DFT results

Crystal, Space group, Case, Theory, Remark, Result, experimental value
Sc2Se3 (scandium sesquiselenide), "R-3m, no. 166", temperature: 300 K, r2SCAN+rVV10, -, lattice thermal conductivity 5.4 W/(m K); isotopically pure lattice thermal conductivity 5.6 W/(m K); lattice thermal conductivity in 100 nm grains 3.8 W/(m K); lattice thermal diffusivity 3.4 mm²/s; isochoric heat capacity 1.61 MJ/(m³ K); heat capacity weighted anharmonic linewidth percent of frequency 1.4, -
perovskite NdRhO3, "Pnma, no. 62", temperature: 600 K, r2SCAN, -, lattice thermal conductivity (a) 4.0 W/(m K); lattice thermal conductivity (b) 3.5 W/(m K); lattice thermal conductivity (c) 3.5 W/(m K), -
scheelite-type NaIO4, I41/a, at 300 K, r2SCAN, -, lattice thermal conductivity (a) 1.2 W/(m K); lattice thermal conductivity (b) 1.2 W/(m K); lattice thermal conductivity (c) 1.2 W/(m K), -
CoGeRuO6, "P-31c, no. 163", temperature: 300 K, r2SCAN+U, "metallic, and in good metals electrons carry most of the heat; the lattice part leaves out scattering by electrons, so may be too high", lattice thermal conductivity 8.6 W/(m K); isotopically pure lattice thermal conductivity 8.7 W/(m K); lattice thermal conductivity in 100 nm grains 5.6 W/(m K); lattice thermal diffusivity 2.9 mm²/s; isochoric heat capacity 3.01 MJ/(m³ K); heat capacity weighted anharmonic linewidth percent of frequency 1.8, -
double perovskite Sr2FeSbO6, "P21/c, no. 14", temperature: 300 K, r2SCAN+U, -, lattice thermal conductivity 2.9 W/(m K); isotopically pure lattice thermal conductivity 2.9 W/(m K); lattice thermal conductivity in 100 nm grains 2.6 W/(m K); lattice thermal diffusivity 1.1 mm²/s; isochoric heat capacity 2.68 MJ/(m³ K); heat capacity weighted anharmonic linewidth percent of frequency 3.1, -
Sr2Mg2Sb3, C2/m, at 300 K, r2SCAN+rVV10, -, lattice thermal conductivity (a) 1.8 W/(m K); lattice thermal conductivity (b) 2.6 W/(m K); lattice thermal conductivity (c) 2.1 W/(m K), -
SrFe3(PO4)3, Imma, at 600 K, r2SCAN+U, -, lattice thermal conductivity 2.0 W/(m K); isotopically pure lattice thermal conductivity 2.0 W/(m K); lattice thermal conductivity in 100 nm grains 1.7 W/(m K); lattice thermal diffusivity 0.67 mm²/s; isochoric heat capacity 2.99 MJ/(m³ K); heat capacity weighted anharmonic linewidth percent of frequency 3.8, -
sinoite (disilicon dinitride oxide), -, temperature: 300 K, r2SCAN, -, lattice thermal conductivity 91 W/(m K); isotopically pure lattice thermal conductivity 93 W/(m K); lattice thermal conductivity in 100 nm grains 34 W/(m K); lattice thermal diffusivity 48 mm²/s; isochoric heat capacity 1.90 MJ/(m³ K); heat capacity weighted anharmonic linewidth percent of frequency 0.35, -
ordered Mg0.5Cd0.5S, "I41/amd, no. 141", temperature: 300 K, r2SCAN, -, lattice thermal conductivity 3.6 W/(m K); isotopically pure lattice thermal conductivity 3.6 W/(m K); lattice thermal conductivity in 100 nm grains 2.0 W/(m K); lattice thermal diffusivity 1.8 mm²/s; isochoric heat capacity 2.02 MJ/(m³ K); heat capacity weighted anharmonic linewidth percent of frequency 5.4, -
Mg4ZrN4, "P-1, no. 2", temperature: 300 K, r2SCAN, -, lattice thermal conductivity 6.9 W/(m K); isotopically pure lattice thermal conductivity 6.9 W/(m K); lattice thermal conductivity in 100 nm grains 4.4 W/(m K); lattice thermal diffusivity 2.8 mm²/s; isochoric heat capacity 2.45 MJ/(m³ K); heat capacity weighted anharmonic linewidth percent of frequency 2.2, -
Tb7CoI12, "R-3, no. 148", temperature: 600 K, r2SCAN+rVV10, -, lattice thermal conductivity 0.38 W/(m K); isotopically pure lattice thermal conductivity 0.38 W/(m K); lattice thermal conductivity in 100 nm grains 0.32 W/(m K); lattice thermal diffusivity 0.33 mm²/s; isochoric heat capacity 1.13 MJ/(m³ K); heat capacity weighted anharmonic linewidth percent of frequency 4.9, -
Mg3(BO3)2, Pnnm, at 600 K, r2SCAN, -, lattice thermal conductivity 5.9 W/(m K); isotopically pure lattice thermal conductivity 6.1 W/(m K); lattice thermal conductivity in 100 nm grains 5.1 W/(m K); lattice thermal diffusivity 1.6 mm²/s; isochoric heat capacity 3.80 MJ/(m³ K); heat capacity weighted anharmonic linewidth percent of frequency 2.8, -
FeAsTe, "P21/c, no. 14", temperature: 600 K, r2SCAN, -, lattice thermal conductivity 8.5 W/(m K); isotopically pure lattice thermal conductivity 8.7 W/(m K); lattice thermal conductivity in 100 nm grains 5.6 W/(m K); lattice thermal diffusivity 3.8 mm²/s; isochoric heat capacity 2.26 MJ/(m³ K); heat capacity weighted anharmonic linewidth percent of frequency 0.81, -
α-dizirconium oxide phosphate, -, temperature: 300 K, r2SCAN, -, lattice thermal conductivity 5.1 W/(m K); isotopically pure lattice thermal conductivity 5.1 W/(m K); lattice thermal conductivity in 100 nm grains 3.7 W/(m K); lattice thermal diffusivity 2.5 mm²/s; isochoric heat capacity 2.06 MJ/(m³ K); heat capacity weighted anharmonic linewidth percent of frequency 2.0, "Zr2O(PO4)2 (β, Cmce): thermal conductivity 4.01 W/(m K) (ceramic, 298 K, about 96% dense)"
Ba2YAg5S6, "C2/m, no. 12", temperature: 300 K, r2SCAN, -, lattice thermal conductivity (a) 0.58 W/(m K); lattice thermal conductivity (b) 0.79 W/(m K); lattice thermal conductivity (c) 0.53 W/(m K), -
olivine-type CaYbInS4, -, temperature: 300 K, r2SCAN+rVV10, -, lattice thermal conductivity (a) 2.5 W/(m K); lattice thermal conductivity (b) 4.2 W/(m K); lattice thermal conductivity (c) 3.7 W/(m K), -
Ba3FeRhO6, "R-3c, no. 167", temperature: 300 K, r2SCAN+U, -, lattice thermal conductivity 4.9 W/(m K); isotopically pure lattice thermal conductivity 4.9 W/(m K); lattice thermal conductivity in 100 nm grains 3.6 W/(m K); lattice thermal diffusivity 2.1 mm²/s; isochoric heat capacity 2.32 MJ/(m³ K); heat capacity weighted anharmonic linewidth percent of frequency 2.4, -
Ga2AlTe3, C2/m, at 600 K, r2SCAN+rVV10, -, lattice thermal conductivity (a) 0.95 W/(m K); lattice thermal conductivity (b) 4.8 W/(m K); lattice thermal conductivity (c) 1.2 W/(m K), -
AgScHfS4, "Imma, no. 74", temperature: 600 K, r2SCAN, -, lattice thermal conductivity 1.4 W/(m K); isotopically pure lattice thermal conductivity 1.4 W/(m K); lattice thermal conductivity in 100 nm grains 1.1 W/(m K); lattice thermal diffusivity 0.73 mm²/s; isochoric heat capacity 1.85 MJ/(m³ K); heat capacity weighted anharmonic linewidth percent of frequency 5.5, -
BaMnB2O5, "P21/c, no. 14", temperature: 300 K, r2SCAN+U, -, lattice thermal conductivity 2.4 W/(m K); isotopically pure lattice thermal conductivity 2.5 W/(m K); lattice thermal conductivity in 100 nm grains 1.8 W/(m K); lattice thermal diffusivity 1.2 mm²/s; isochoric heat capacity 2.09 MJ/(m³ K); heat capacity weighted anharmonic linewidth percent of frequency 2.6, -
Cu2InGaTe4, I-42m, at 300 K, r2SCAN+rVV10, -, lattice thermal conductivity (a) 10 W/(m K); lattice thermal conductivity (b) 10 W/(m K); lattice thermal conductivity (c) 8.2 W/(m K), -
Sr2RhO4 (distrontium rhodate), "I41/acd, no. 142", temperature: 600 K, r2SCAN, -, lattice thermal conductivity (a) 1.8 W/(m K); lattice thermal conductivity (b) 1.8 W/(m K); lattice thermal conductivity (c) 1.6 W/(m K), -
TmCuB5O10, Ibam, at 600 K, r2SCAN, -, lattice thermal conductivity (a) 1.5 W/(m K); lattice thermal conductivity (b) 3.1 W/(m K); lattice thermal conductivity (c) 5.6 W/(m K), -
Ca2CuO3 (dicalcium cuprate), "Immm, no. 71", temperature: 300 K, r2SCAN, -, lattice thermal conductivity 10 W/(m K); isotopically pure lattice thermal conductivity 10 W/(m K); lattice thermal conductivity in 100 nm grains 7.3 W/(m K); lattice thermal diffusivity 3.6 mm²/s; isochoric heat capacity 2.77 MJ/(m³ K); heat capacity weighted anharmonic linewidth percent of frequency 2.0, -
CaGe4O9, C2, at 300 K, r2SCAN, -, lattice thermal conductivity 4.7 W/(m K); isotopically pure lattice thermal conductivity 4.8 W/(m K); lattice thermal conductivity in 100 nm grains 3.5 W/(m K); lattice thermal diffusivity 1.9 mm²/s; isochoric heat capacity 2.44 MJ/(m³ K); heat capacity weighted anharmonic linewidth percent of frequency 1.9, -
Sr2BiAlS5, "Cmc21, no. 36", temperature: 300 K, r2SCAN, -, lattice thermal conductivity (a) 2.5 W/(m K); lattice thermal conductivity (b) 0.90 W/(m K); lattice thermal conductivity (c) 0.94 W/(m K), -
CrP2S6, R3, at 300 K, r2SCAN+rVV10, "metallic, and in good metals electrons carry most of the heat; the lattice part leaves out scattering by electrons, so may be too high", lattice thermal conductivity 8.2 W/(m K); isotopically pure lattice thermal conductivity 8.3 W/(m K); lattice thermal conductivity in 100 nm grains 4.8 W/(m K); lattice thermal diffusivity 4.8 mm²/s; isochoric heat capacity 1.70 MJ/(m³ K); heat capacity weighted anharmonic linewidth percent of frequency 0.83, -
Gd5Y3O12, "I212121, no. 24", temperature: 300 K, r2SCAN, -, lattice thermal conductivity 9.8 W/(m K); isotopically pure lattice thermal conductivity 9.8 W/(m K); lattice thermal conductivity in 100 nm grains 4.5 W/(m K); lattice thermal diffusivity 4.4 mm²/s; isochoric heat capacity 2.22 MJ/(m³ K); heat capacity weighted anharmonic linewidth percent of frequency 1.5, -
Li2O2 (dilithium peroxide), "P-62m, no. 189", temperature: 300 K, r2SCAN, -, lattice thermal conductivity (a) 6.9 W/(m K); lattice thermal conductivity (b) 6.9 W/(m K); lattice thermal conductivity (c) 11 W/(m K), -
AgTaTeO6, "P-31c, no. 163", temperature: 600 K, r2SCAN, -, lattice thermal conductivity (a) 1.6 W/(m K); lattice thermal conductivity (b) 1.6 W/(m K); lattice thermal conductivity (c) 0.54 W/(m K), -
Ga4SnO7, "Pmn21, no. 31", temperature: 600 K, r2SCAN, -, lattice thermal conductivity (a) 1.7 W/(m K); lattice thermal conductivity (b) 1.8 W/(m K); lattice thermal conductivity (c) 2.0 W/(m K), -
Gd2OSeF2, P63/m, at 300 K, r2SCAN, -, lattice thermal conductivity (a) 2.0 W/(m K); lattice thermal conductivity (b) 2.0 W/(m K); lattice thermal conductivity (c) 6.0 W/(m K), -